DFT results

When the (110) surface plane of cubic NbRhTaTi [F-43m] (6.7-Å-thick slab) is calculated with r²SCAN, the surface energy σ is 2.42 J m⁻². We ran MS-PBEl on the (100) surface of Pd2TeSe2S [P21] (18.3 Å film) (remark: doubtful: it includes the strain energy of another functional's geometry) and found that its surface energy σ is 0.29 J m⁻². We ran HSE on the (110) surface of BaSr4Ca [P4/mmm] (10.0 Å film) (remark: doubtful: it includes the strain energy of another functional's geometry) and found that its surface energy σ is 0.36 J m⁻². When the (100) surface plane of β-potassium borohydride (11.6-Å-thick slab) is calculated with SG4, the surface energy σ is 0.19 J m⁻². When the (10-10) surface plane of trigonal Au3Bi5Sb [P31m] (5.9-Å-thick slab) is calculated with GGA-PBEsol, the surface energy σ is 0.52 J m⁻². We ran SG4 on the (10-10) surface plane of hexagonal NiPdSn [P-62m] (12.2-Å-thick slab) (remark: doubtful: it includes the strain energy of another functional's geometry) and found that its surface energy σ is 1.64 J m⁻². When the (0001) surface of C40 TiSi2 [P6222] (4.4 Å film) is calculated with PET-OMAD-S (machine-learned potential), the surface energy σ is 1.91 J m⁻². When the (0001) surface plane of rhombohedral Ag2Ca4Ga [R-3m] (8.3-Å-thick slab) is calculated with GGA-PBEsol, the surface energy σ is 0.49 J m⁻². When the (110) surface plane of tetragonal O4PtSn [I4_1md] (6.9-Å-thick slab) is calculated with HSE, the surface energy σ is 1.70 J m⁻². When the (010) surface plane of monoclinic Hg3S2Te [Cc] (13.0-Å-thick slab) is calculated with Stillinger-Weber (force field), the surface energy σ is 0.54 J m⁻². When the (101) surface plane of tetragonal Au4CaSc [P4/mmm] (13.3-Å-thick slab) is calculated with GGA-PBEsol, the surface energy σ is 1.29 J m⁻². We ran rev-vdW-DF2 on the (101) surface plane of tetragonal Pt5Ru [P4/mmm] (8.0-Å-thick slab) (remark: doubtful: it includes the strain energy of another functional's geometry) and found that its surface energy σ is 2.37 J m⁻². When the (001) surface plane of orthorhombic RuV3 [Cmcm] (8.4-Å-thick slab) is calculated with r²SCAN, the surface energy σ is 3.06 J m⁻². We ran PET-OMAD-S (machine-learned potential) on the (100) surface of Ga5NAs4 [Imm2] (3.8 Å film) and found that its surface energy σ is 0.49 J m⁻². When the (100) surface plane of orthorhombic AgNi2Sn [Ama2] (8.8-Å-thick slab) is calculated with r²SCAN, the surface energy σ is 0.99 J m⁻². When the (10-10) surface of Sc3PtGa2Al3 [P-62m] (11.5 Å film) is calculated with HSE12 (remark: doubtful: it includes the strain energy of another functional's geometry), the surface energy σ is 1.85 J m⁻². When the (110) surface plane of tetragonal BaGeP2 [I-42d] (15.2-Å-thick slab) is calculated with r²SCAN, the surface energy σ is 0.49 J m⁻². We ran HSE on the (100) surface plane of orthorhombic PdV [Pnma] (13.8-Å-thick slab) (remark: doubtful: it includes the strain energy of another functional's geometry) and found that its surface energy σ is -0.05 J m⁻². We ran GGA-PBEsol on the (110) surface plane of tetragonal CoRh2Ru [P4/mmm] (3.7-Å-thick slab) and found that its surface energy σ is 2.88 J m⁻². When the (11-20) surface plane of trigonal As2Hg [P-3m1] (11.1-Å-thick slab) is calculated with HSE (remark: doubtful: it includes the strain energy of another functional's geometry), the surface energy σ is 0.09 J m⁻². When the (100) surface plane of monoclinic CoNb2Si2 [C2/m] (8.4-Å-thick slab) is calculated with HSE (remark: doubtful: it includes the strain energy of another functional's geometry), the surface energy σ is 2.69 J m⁻². When the (110) surface plane of tetragonal Cu4RuY5 [P4/mmm] (7.2-Å-thick slab) is calculated with r²SCAN, the surface energy σ is 1.29 J m⁻². We ran HSEsol on the (100) surface of Ta2Ge [Pnma] (13.6 Å film) (remark: doubtful: it includes the strain energy of another functional's geometry) and found that its surface energy σ is 3.42 J m⁻². We ran HSE on the (100) surface of SrRuNiSi2 [I-4m2] (4.0 Å film) (remark: doubtful: it includes the strain energy of another functional's geometry) and found that its surface energy σ is 1.56 J m⁻².